NiPd(NH3)4(C2O4)2·4H2O (I222) by r2SCAN+U+rVV10 shifted to the HSE06 gap => refractive index in the long-wavelength limit 1.59, high-frequency dielectric constant 2.52, refractive index n (λ = 589 nm) 1.60, double refraction at long wavelengths 0.170, optical anisotropy Δn (589 nm) 0.182, Abbe number 48